First-principles data

| crystal | symmetry | case | functional | remark | result |
|---|---|---|---|---|---|
| reaction 1/3 Ru3(CO)12(g) + 4 N2O(g) → Ru(s) + 4 CO2(g) + 4 N2(g) | - | - | r2SCAN+rVV10//rev-vdW-DF2 | this method missed its lab check, putting depositions too far uphill | electronic reaction energy -11.13 eV; reaction free energy with each gas at 1 bar (200 °C) -13.59 eV; reaction free energy with each gas at 1 bar (300 °C) -14.07 eV; reaction free energy with each gas at 1 bar (400 °C) -14.55 eV |
| hexagonal carborundum | P63mc | selenium substituting for silicon at a (0001) quadruple Shockley-type stacking fault, (4,4) in Zhdanov notation,, 4H polytype, Zhdanov numbers counted towards the Si face, charge 0 | PBEsol on rescaled r2SCAN geometries (VASP) | not checked against measurements; a lower structure may be missing | segregation energy (on the site nearest the fault plane, negative if bound, from the bulk's cubic site) 0.277 eV; segregation energy (on the lowest site near the fault, negative if bound, from the bulk's cubic site) -0.038 eV |
| bare Cu(111) surface | - | inhibitor layer of ethanol (bound by EtOH → C2H5O* + ½ H2), 1.48 nm² cell | rev-vdW-DF2//r2SCAN+rVV10 | r2SCAN+rVV10 missed its lab check on layers' densities and losses | saturation coverage (until sites run out or further molecules gain over 0.5 eV less than the first) 4.7 molecules per nm² |
| single Au atom adsorbed on a suspended 2H-WS2 monolayer | - | - | r2SCAN+rVV10 | not checked against measurements | binding energy of the free neutral atom to the sheet (positive if bound) 0.97 eV |
| m-zirconium(IV) oxide | - | N_i defect, charge -2, spin 1/2, about C1 symmetry, nucleus: O with 4 Zr at 2.14 to 2.28 Å, 2.89 Å from the atom with the most spin | HSE06 | this charge is never the stable one | principal ¹⁷O hyperfine value (smallest in size) -2.60 MHz; principal ¹⁷O hyperfine value (middle in size) -2.75 MHz; principal ¹⁷O hyperfine value (largest in size) -7.52 MHz; core-polarization part of the isotropic ¹⁷O hyperfine coupling 1.03 MHz |
| two-atom system of uncharged Co and Bi in free space | - | lowest electronic state found | scalar-relativistic r2SCAN | - | highest occupied orbital energy (1.4 Å apart) -4.38 eV; highest occupied orbital energy (1.5 Å apart) -4.93 eV; highest occupied orbital energy (1.6 Å apart) -4.52 eV; highest occupied orbital energy (1.8 Å apart) -4.63 eV; highest occupied orbital energy (2 Å apart) -4.61 eV; highest occupied orbital energy (2.2 Å apart) -4.81 eV |
| gaseous NbF2Cl | - | name: chlorodifluoroniobium | r2SCAN-D4//ωB97X-D3(BJ) | the singlet is spin-contaminated, so the true gap may differ much | electronic energy of the singlet relative to the triplet 0.16 eV |
| CH3CH2CH2* → CH3CHCH2* + H* on Ni(111) | - | - | r2SCAN+rVV10//rev-vdW-DF2 | not checked against measurements | reaction energy (each species adsorbed separately) -0.42 eV |